{"formula": "Ag₂Al₆AsP₃S₄", "sg": "Pm, No. 6", "xc": "r2SCAN", "shear modulus [GPa]": 29, "Young's modulus [GPa]": 78}
{"formula": "CuNiPtTe₃", "sg": "C2/m, No. 12", "xc": "r2SCAN+rVV10", "shear modulus [GPa]": 21, "Young's modulus [GPa]": 55}
{"formula": "AlBa₂SbTe₂", "sg": "Pnma, No. 62", "xc": "r2SCAN+rVV10", "shear modulus [GPa]": 20, "Young's modulus [GPa]": 50}
{"formula": "cubic perovskite O₃SiSr", "xc": "r2SCAN", "shear modulus [GPa]": 164, "Young's modulus [GPa]": 397}
{"formula": "CuI₄La", "sg": "P4/nbm, No. 125", "xc": "r2SCAN+D4", "shear modulus [GPa]": 8, "Young's modulus [GPa]": 21}
{"formula": "Pt11Ge6", "sg": "P-4m2", "xc": "PBEsol", "shear modulus [GPa]": 44, "Young's modulus [GPa]": 122}
{"formula": "C₅HfNbTaTi₂", "sg": "Cm, No. 8", "xc": "r2SCAN", "shear modulus [GPa]": 213, "Young's modulus [GPa]": 512}
{"formula": "Si₂Zr₃", "sg": "P4/mbm, No. 127", "xc": "r2SCAN", "shear modulus [GPa]": 95, "Young's modulus [GPa]": 232}
{"formula": "Ba₂Nb₅O₉", "sg": "P4/mmm, No. 123", "xc": "r2SCAN", "shear modulus [GPa]": 115, "Young's modulus [GPa]": 289}
{"formula": "Pb₃SnTe₄", "sg": "P4/mmm, No. 123", "xc": "r2SCAN+rVV10", "shear modulus [GPa]": 28, "Young's modulus [GPa]": 70}
{"formula": "HfHo₂Os₂Re₆Sc", "sg": "P3m1, No. 156", "xc": "r2SCAN", "shear modulus [GPa]": 69, "Young's modulus [GPa]": 188}
{"formula": "RbTe₃W₃", "sg": "P6₃/m, No. 176", "xc": "r2SCAN+rVV10", "shear modulus [GPa]": 22, "Young's modulus [GPa]": 55}
{"formula": "Cs₂In₂P₄Si", "sg": "Ibam, No. 72", "xc": "r2SCAN+rVV10", "shear modulus [GPa]": 20, "Young's modulus [GPa]": 49}
{"formula": "BaIrO₅", "sg": "P1̄, No. 2", "xc": "r2SCAN+rVV10", "shear modulus [GPa]": 32, "Young's modulus [GPa]": 83}
{"formula": "Zr2TiN4", "sg": "Fd-3m", "xc": "r2SCAN", "shear modulus [GPa]": 108, "Young's modulus [GPa]": 279}
{"formula": "MoNbNi₆", "sg": "P6̄m2, No. 187", "xc": "r2SCAN", "shear modulus [GPa]": 97, "Young's modulus [GPa]": 257}
{"formula": "BaCr₁₀O₁₅", "sg": "Cmce, No. 64", "xc": "r2SCAN+U", "shear modulus [GPa]": 88, "Young's modulus [GPa]": 226}
{"formula": "K₃O₈ScV₂", "sg": "P3̄m1, No. 164", "xc": "r2SCAN", "shear modulus [GPa]": 34, "Young's modulus [GPa]": 85}
{"formula": "Ga₂NNi₅", "sg": "Cmmm, No. 65", "xc": "r2SCAN", "shear modulus [GPa]": 61, "Young's modulus [GPa]": 166}
{"formula": "AlCoGe₂Rh", "sg": "P3m1, No. 156", "xc": "r2SCAN", "shear modulus [GPa]": 58.9, "Young's modulus [GPa]": 157}
{"formula": "Ge₂HfSbTeZr", "sg": "P4/nmm, No. 129", "xc": "r2SCAN+rVV10", "shear modulus [GPa]": 55, "Young's modulus [GPa]": 128}
{"formula": "CoNbNiSi₂Ti", "sg": "Pmc2₁, No. 26", "xc": "r2SCAN", "shear modulus [GPa]": 127, "Young's modulus [GPa]": 316}
{"formula": "CdH₂O₄Pt", "sg": "C2/m, No. 12", "xc": "r2SCAN", "shear modulus [GPa]": 31, "Young's modulus [GPa]": 86}
{"formula": "MoS₄Ta", "sg": "Pbcm, No. 57", "xc": "r2SCAN", "shear modulus [GPa]": 26, "Young's modulus [GPa]": 65}